{"formula": "FeCoGe2", "sg": "P21", "xc": "DFT-r2SCAN", "net magnetization [Bohr magnetons per atom]": 0.00}
{"formula": "CPN3", "sg": "P63/mmc", "xc": "r2SCAN+rVV10", "net magnetization [Bohr magnetons per atom]": 0.00}
{"formula": "In3O4", "sg": "R-3m, rhombohedral", "xc": "DFT-r2SCAN", "net magnetization [Bohr magnetons per atom]": 0.00}
{"formula": "MoCu6", "sg": "P-1, triclinic", "xc": "DFT-r2SCAN", "net magnetization [Bohr magnetons per atom]": 0.00}
{"formula": "BaZrSnO5", "sg": "P4/nmm, tetragonal", "xc": "DFT-r2SCAN", "net magnetization [Bohr magnetons per atom]": 0.00}
{"formula": "Co3Ag3Sb4", "sg": "P1, triclinic", "xc": "r2SCAN+rVV10", "net magnetization [Bohr magnetons per atom]": 0.00}
{"formula": "GeTa2O7", "sg": "C2, monoclinic", "xc": "r2SCAN+rVV10", "net magnetization [Bohr magnetons per atom]": 0.00}
{"formula": "Rh2Zn2H", "sg": "Cmce, orthorhombic", "xc": "DFT-r2SCAN", "net magnetization [Bohr magnetons per atom]": 0.00}
{"formula": "Cu5Si2", "sg": "Ibam, orthorhombic", "xc": "DFT-r2SCAN", "net magnetization [Bohr magnetons per atom]": 0.00}
{"formula": "Cr2ZnGe", "sg": "P4/mmm", "xc": "DFT-r2SCAN", "net magnetization [Bohr magnetons per atom]": 0.00}
{"formula": "V2MnBiPo2", "sg": "P-3m1, trigonal", "xc": "r2SCAN+rVV10", "net magnetization [Bohr magnetons per atom]": 0.69}
{"formula": "LaAu3C3", "sg": "P2/m, monoclinic", "xc": "DFT-r2SCAN", "net magnetization [Bohr magnetons per atom]": 0.00}
{"formula": "Ca2FeCuAs2", "sg": "P-6m2, hexagonal", "xc": "DFT-r2SCAN", "net magnetization [Bohr magnetons per atom]": 0.00}
{"formula": "CuSiO3", "sg": "Pbam", "xc": "r2SCAN+U", "remark": "the magnetic order is undecided", "net magnetization [Bohr magnetons per atom]": 0.00}
{"formula": "MoCr2Al8", "sg": "C2/m, monoclinic", "xc": "DFT-r2SCAN", "net magnetization [Bohr magnetons per atom]": 0.00}
{"formula": "α-Ga2O3", "sg": "R-3c", "xc": "DFT-r2SCAN", "net magnetization [Bohr magnetons per atom]": 0.00}
{"formula": "AgGa2As", "sg": "Cmc21, orthorhombic", "xc": "r2SCAN+rVV10", "net magnetization [Bohr magnetons per atom]": 0.00}
{"formula": "Ba2PdTeO6", "sg": "I4/m, tetragonal", "xc": "DFT-r2SCAN", "net magnetization [Bohr magnetons per atom]": 0.00}
{"formula": "Mn2VTe5", "sg": "P-1, triclinic", "xc": "r2SCAN+rVV10", "net magnetization [Bohr magnetons per atom]": 1.14}
{"formula": "FeVO3", "sg": "C2, monoclinic", "xc": "r2SCAN+U", "remark": "the magnetic order is undecided", "net magnetization [Bohr magnetons per atom]": 0.00, "experimental value": "FeVO3 (phase not stated): saturation moment per atom 0.03 μB (4.2 K, at 11 kG, weak net moment, vibrating coil magnetometer)"}
{"formula": "SrZn2MoN4", "sg": "P213", "xc": "DFT-r2SCAN", "net magnetization [Bohr magnetons per atom]": 0.00}
{"formula": "TiTa3C", "sg": "Pm, monoclinic", "xc": "DFT-PBEsol", "net magnetization [Bohr magnetons per atom]": 0.00}
{"formula": "praseodymium(III) hydride", "sg": "Fm-3m, cubic", "xc": "DFT-r2SCAN", "remark": "4f moments left out", "net magnetization [Bohr magnetons per atom]": 0.00}
{"formula": "TiSi2N4", "sg": "Pbca, orthorhombic", "xc": "DFT-r2SCAN", "net magnetization [Bohr magnetons per atom]": 0.00}